Computed values

Crystal; Symmetry; Theory; DOS within ~0.4 eV of EF [states/eV per atom]
Ru2NiCuAl4; Cm; r2SCAN+rVV10; 0.324